Calculated properties

Q: What does r²SCAN give for a Zn atom (bonded to 4 O; 2.81 Å from the defect) at an O vacancy holding two H (charge +2; as one H on metal and a hydroxyl; the missing O was bonded to 1 Ga and 2 Zn; nearest metals Ga at 1.8 Å, Zn at 2.5 Å, Zn at 2.8 Å, In at 3.1 Å and Ga at 3.7 Å) in amorphous InGaZnO4 of low density (4.75 g/cm³) (remark: not checked against measurements; a learned potential made the glass; without the cell's charged background, about 0.2 eV higher per unit of positive charge; with the core hole its sign may differ)?
A: The initial-state Zn 1s core-level shift (CLS) from the mean Zn binding energy in the defect-free film is 0.06 eV and the initial-state Zn 1s core-level binding energy shift relative to the same atom in the defect-free structure is 0.52 eV.